Computed values

Task: estimate the DFT-r2SCAN result for a Te atom occupying an Ir lattice site in arsenopyrite-type IrN2 (1-in-16 replacement) (remark: doubtful).
Answer: total spin moment per cell 1 μ_B and maximum site-projected spin moment 0.221 μ_B

Q: What does WC give for intermetallic PtCd2Ag2 (Cm) (remark: doubtful: it includes the strain energy of another functional's geometry)?
A: The formation energy referenced to the I4/m phases of PtAg4 and PtCd4 is -65.00 meV/atom.

Q: What does DFT-PBEsol give for intermetallic Ta9ZnPd26 (I4/mmm)?
A: The electronic density of states near the Fermi level (within about 0.4 eV) is 0.402 states/eV per atom.

Q: What does GAM give for the (110) surface of InAl5 (P4/mmm) (8.3 Å film)?
A: The electron work function is 4.13 eV.

Task: estimate the DFT-HSE06 result for Cd substituting for Ga in WCr4Ga (F-43m) (1 in 4).
Answer: substitutional energy 1.60 eV

Q: What does DFT-HSE06 give for intermetallic Hf5CoZn4 (110) (P4/mmm) (4.6 Å thick layer) (remark: doubtful: it includes the strain energy of another functional's geometry)?
A: The surface formation energy is 1.85 J m-2.

Task: estimate the DFT-PBEsol result for a neutral Zn interstitial in ZnCr2Te4 (Fd-3m) (28-atom cell, from the pure elements).
Answer: formation energy 1.28 eV

Q: What does DFT-HSE06 give for PbCsIBr2 (Cmc21) (remark: doubtful: it includes the strain energy of another functional's geometry)?
A: The formation energy referenced to the Cmcm phases of CsPbI3 and CsPbBr3 is -3.925 meV/atom.

Q: What does rMS-RPBEl give for intermetallic LiCaBi (100) (Pnma) (3.8 Å thick layer)?
A: The E_vac − E_VBM is 2.83 eV.

Q: What does DFT-PBEsol give for Zr4Sb2AsP (11-20) (P-3m1) (5.7 Å thick layer)?
A: The electron work function is 4.09 eV.

Task: estimate the optB88-vdW result for an As atom occupying a P lattice site in AuPSe4 (P-1) (1-in-6 replacement).
Answer: calculated maximum gap around the Fermi energy 0.806 eV and calculated E_LUMO − E_HOMO 0.806 eV

Q: What does DFT-r2SCAN give for Zr2TaGe2 (P4/mbm)?
A: The electronic density of states near the Fermi level (within about 0.2 eV) is 0.387 states/eV per atom.

Task: estimate the PET-OMat-S (machine-learned potential) result for intermetallic MgPtPd4 (100) (Cmmm) (7.8 Å thick layer).
Answer: surface formation energy 1.48 J m-2

Task: estimate the HISS result for intermetallic HfCo6Ga5 (010) (Cmmm) (12.2 Å thick layer).
Answer: maximum site-projected spin moment 1.867 μ_B

Q: What does DFT-HSE06 give for intermetallic IrCo4Ag3 (11-20) (P3m1) (5.3 Å thick layer)?
A: The calculated energy band gap is 0.00 eV.

Task: estimate the HISS+SOC result for the (100) surface of CdHg2S3 (I-4m2) (6.2 Å film).
Answer: conduction band minimum below the vacuum level 4.15 eV

Task: estimate the r2SCAN+SOC result for an Al atom occupying a Sb lattice site in yttrium gallium antimonide YGa2Sb (P4/mmm) (1-in-8 replacement).
Answer: electronic density of states near the Fermi level (within about 0.4 eV) 0.368 states/eV per atom

Q: What does r2SCAN+SOC give for a (110) slab of scandium gold selenide Sc4AuSe3 (P2/c) (9.8 Å thick layer)?
A: The electronic density of states near the Fermi level (within about 0.2 eV) is 0.685 states/eV per atom.

Task: estimate the r2SCAN+D3(BJ) result for Zn4Hg2InCd5S12 (Cm) (small pair separation) (remark: doubtful).
Answer: calculated maximum gap around the Fermi energy 0.699 eV

Task: estimate the PET-OMAD-S (machine-learned potential) result for a (10-10) slab of strontium gold indium germanide Sr3AuIn3Ge2 (P-62m) (13.0 Å thick layer).
Answer: surface formation energy 0.72 J m-2

Q: What does DFT-PBEsol give for a Cu atom occupying a Mg lattice site in antiperovskite Co3MgC (12.5% Cu substitution)?
A: The unit-cell edge length a is 3.721 Å, the mean dopant-site bond length (CN = 12) is 2.589 Å and the change in cell volume per atom is -0.537 %.

Task: estimate the SCAN+rVV10 result for Bi3AsSe3O4 (Amm2) (remark: doubtful).
Answer: me* 0.43 m_e

Task: estimate the HSE06+D3(BJ) result for an ultrathin sheet of titanium molybdenum selenide TiMoSe4 (Cm) (layer count 3).
Answer: electron work function 5.95 eV

Q: What does SevenNet-0 (machine-learned potential) give for the (100) surface of MoAl4 (I4/m) (13.1 Å film)?
A: The surface formation energy is 1.45 J m-2.